Calculated properties

| Compound | Symmetry | Case | Theory | Remark | Result |
|---|---|---|---|---|---|
| Sr2CuGe2 | C2/m | - | PET-OMat-S (machine-learned potential) | - | Voigt–Reuss–Hill shear modulus 27.34 GPa; polycrystalline Young's modulus (Hill) 67.59 GPa; ν_VRH 0.236; longitudinal wave speed cL in a polycrystal 4.006 km/s; transverse elastic wave velocity in the polycrystal 2.354 km/s; elastic-constant Debye temperature TD 262.7 K |
| intermetallic Ta3W13 | Amm2 | - | MACE-MPA-0 (machine-learned potential) | - | atomic volume 16.4 Å³ per atom |
| TiCu2 | Cmcm | (010) surface, 9.0 Å film | r2SCAN meta-GGA | doubtful: it includes the strain energy of another functional's geometry | surface energy 1.77 J/m2 |
| MgCo6Zn6 | C2/m | Rh substituting for Co (site 1 of 2), 1 in 12 | HSE06 hybrid DFT | doubtful: it includes the strain energy of another functional's geometry | substitutional energy -0.83 eV |
| CrPS3Te | C2/m | - | HSE06 hybrid DFT | - | me* 0.56 m0 |
| cobalt aluminum germanide (Co2AlGe) | P4/mmm | - | OFR2 | - | near-Fermi-level density of states (DOS, window half-width ≈ 0.4 eV) 0.519 states/eV per atom |
| actinium gallium fluoride (AcGaF6) | R-3m | - | HSE06 hybrid DFT | - | me* 0.46 m0 |
| gallium niobium oxide (GaNbO4) | Pnc2 | (010) facet, film thickness 7.0 Å | r2SCAN meta-GGA | - | ionization potential 9.19 eV |
| titanium rhodium silicide (Ti2RhSi2) | P4/mbm | (100) facet, film thickness 6.1 Å | r2SCAN meta-GGA | - | near-Fermi-level density of states (DOS, window half-width ≈ 0.2 eV) 0.749 states/eV per atom |
| intermetallic Mg2PtSn | P63/mmc | (0001) facet, film thickness 16.9 Å | PET-MAD-S 1.6 (machine-learned potential) | - | surface energy 1.08 J/m2 |
| intermetallic TiNb2Cu | P4mm | (110) facet, film thickness 6.9 Å | r2SCAN+rVV10 | - | surface energy 2.35 J/m2 |
| lanthanum lutetium aluminum oxide (LaLu2AlO6) | Pmn21 | - | mBEEF | - | me* 0.52 m0 |
| Fe5Co | P-3m1 | (11-20) surface, 7.9 Å film | r2SCAN meta-GGA | - | near-Fermi-level density of states (DOS, window half-width ≈ 0.2 eV) 0.750 states/eV per atom; spin polarization around the Fermi energy -60.69 %; maximum site-projected spin moment 2.988 μB |
| cerium nickel boride (CeNiB4) | I4/mmm | neutral B monovacancy (V_B) (4-fold site), calculated in a cell of 24 atoms | HSE06 hybrid DFT | - | near-Fermi-level density of states (DOS, window half-width ≈ 0.4 eV) 0.442 states/eV per atom |
| intermetallic BaPd2Au | R-3m | - | MACE-MPA-0 (machine-learned potential) | - | E_f -0.51 eV per atom |
| yttrium platinum phosphide (YPt3P) | Pm | neutral Pt monovacancy (V_Pt) (9-fold site), 30-atom host supercell, chemical potentials taken from the elemental phases | r2SCAN+SOC | doubtful: it includes the strain energy of another functional's geometry | E_f 1.75 eV |
| intermetallic LaAu2Ag2 | I4/mmm | (100) facet, film thickness 4.0 Å | EV93 | - | work function Φ 3.46 eV |
| scandium aluminum silicide (ScAl2Si) | P4/mmm | Sn replacing Al (Sn_Al), substitution level 1/16 | MACE-MPA-0 (machine-learned potential) | - | substitutional energy 0.78 eV |
| ruthenium sulfide (RuS) | P4/nmm | two-dimensional (2D) nanosheet, 2 layers thick | r2SCAN+D3(BJ) | - | cleavage energy 0.54 J/m2 |
| TiNb2Si2 | P4/mbm | - | PET-MAD-S 1.6 (machine-learned potential) | - | lowest zone-center optical phonon frequency (negative if imaginary) 156.2 cm^-1 |
| intermetallic Sr5Ca2 | C2/m | - | r2SCAN+D4 | - | atomic volume 52.1 Å³ per atom |
| Y6BSe3S2 | C2/m | - | GGA-PBEsol | - | incompressibility 88 GPa |
| InAl3P3As | Amm2 | - | HSE06 hybrid DFT | - | calculated largest eigenvalue gap in the neighborhood of the Fermi level 1.565 eV; calculated highest occupied to lowest unoccupied eigenvalue gap 1.565 eV |
| LaPdNiSb2 | P4/nmm | (100) surface, 9.1 Å film | r2SCAN meta-GGA | - | mean nearest-neighbour distance 2.660 Å; geometric slab thickness excluding atomic radii 7.379 Å; minimum distance between any two atoms 2.460 Å |
| ZrFe3B2 | P6/mmm | Ga substituting for B, 1 in 12 | GGA-PBEsol | - | substitutional energy 1.44 eV |
| intermetallic RuNi2Al3 | P4/mmm | (101) facet, film thickness 5.6 Å | GGA-PBEsol | - | surface energy 2.61 J/m2 |
| intermetallic WRu3 | I4/mmm | (100) facet, film thickness 3.8 Å | HSE06 hybrid DFT | doubtful: it includes the strain energy of another functional's geometry | surface energy 3.22 J/m2 |
| intermetallic HfCr2Al5 | C2/m | Y replacing Hf (Y_Hf), substitution level 1/4 | HSE06 hybrid DFT | doubtful: the cells may be in different spin or electronic states, so their differences needn't come from the stated change | substitutional energy -10.85 eV |
| orthorhombic FeSi2 | - | Ta replacing Fe (Ta_Fe) (site 2 of 2), substitution level 1/16 | r2SCAN meta-GGA | - | length of lattice vector a 9.874 Å; length of lattice vector b 7.775 Å; unit-cell parameter c 7.800 Å; ⟨dNN⟩ (dopant site, 8-fold coordination) 2.545 Å; per-atom volume change ΔV/V0 2.114 % |
| intermetallic RhCo2Ni3Al6 | Amm2 | Pd replacing Co (Pd_Co) (site 2 of 2), substitution level 1/4 | GGA-PBEsol | - | near-Fermi-level density of states (DOS, window half-width ≈ 0.4 eV) 0.503 states/eV per atom; spin polarization around the Fermi energy 1.32 %; maximum site-projected spin moment 0.323 μB |
| intermetallic ScZn2 | P63/mmc | (10-10) facet, film thickness 9.0 Å | GGA-PBEsol | - | surface energy 1.42 J/m2 |
| Hf2AsP | R-3m | Ta replacing Hf (Ta_Hf), substitution level 1/32 | GGA-PBEsol | - | substitutional energy 1.47 eV |